Calculated properties

* (0 1 0)-oriented monoclinic SrY₂Ni₄Ga₂ surface (space group C2/m), t_film = 8.1 Å: vdW-DF2 work function Φ 3.68 eV
* Ga3TeSeS, Cd substituting for Ga (next to 1 Ga and 3 Se) in a sheet, 1 in 18: GGA-PBEsol (remark: doubtful: the k-mesh, or the interpolation on it, may be too coarse) work function Φ 5.21 eV
* CaFe₂SiP, thin (100)-oriented layer, ca. 8 Å thick, outermost calcium exchanged for barium: GGA-PBEsol work function Φ 3.18 eV
* V₃S₂, 2D sheet: HSE work function Φ 4.24 eV
* YSc2PtGa3Ge2 (space group Amm2), (010) surface, 11.9 Å film: GGA-PBEsol work function Φ 3.56 eV
* (1 0 0)-oriented tetragonal BaScSn surface (space group P4/nmm), t_film = 7.4 Å: EV93 work function Φ 2.72 eV
* (1 0 0)-oriented orthorhombic PtZn₃ surface (space group Pmmn), t_film = 6.5 Å: optB88-vdW (remark: doubtful) work function Φ 4.58 eV
* BaSrAl2 (space group Cmcm), (110) surface, 8.8 Å film: mBEEF work function Φ 2.85 eV